Simulation summary

[r2SCAN] GaAlP₂ (C2), lead at the aluminum position (Pb_Al) (site 2 of 3), 1 in 9: substitution energy E_sub = 2.86 eV